Calculated properties

compound  space group  case  method  DD-RSH-CAM donor ionization energy [eV]  acceptor charge transition level (CTL) of the defect above E_V in DD-RSH-CAM [eV]  DD-RSH-CAM energy separation between the deepest defect level and the nearer of the VBM and CBM [eV]
orthorhombic O5Sc2Ti  Cmc21  substitutional aluminum impurity at the titanium site (Al(Ti))  the study of a defect in DD-RSH-CAM (with r2SCAN's lattice and size correction)  4.36  2.29  2.29
In4Sn3O12  P-1  Ag on In's site  the study of a defect in DD-RSH-CAM (in r2SCAN's lattice)  1.98  2.18  1.85